Computed values

[transition-state theory with Eckart tunneling on ωB97M-V//ωB97X-D3(BJ)] gas-phase formation of SiCl3N(CH3)2 and H2 from SiHCl3 and HN(CH3)2 by protonolysis (remark: this method missed its lab check on rates): common logarithm of the high-pressure limiting rate coefficient in cm³ molecule⁻¹ s⁻¹ at 100 °C = -31.3, common logarithm of the high-pressure limiting rate coefficient in cm³ molecule⁻¹ s⁻¹ at 200 °C = -28.0, common logarithm of the high-pressure limiting rate coefficient in cm³ molecule⁻¹ s⁻¹ at 300 °C = -25.7, common logarithm of the high-pressure limiting rate coefficient in cm³ molecule⁻¹ s⁻¹ at 400 °C = -24.0
[r2SCAN] hexagonal Au2Ga2In [P6_3/mmc] (remark: not checked against measurements): Au s contribution to the projected density of states at the Fermi level = 3 %, PDOS_Au-p(E_F)/ΣPDOS(E_F) = 5 %, Au d-orbital share of the PDOS at E_F = 11 %, In s contribution to the projected density of states at the Fermi level = 5 %, PDOS_In-p(E_F)/ΣPDOS(E_F) = 21 %, Ga s contribution to the projected density of states at the Fermi level = 10 %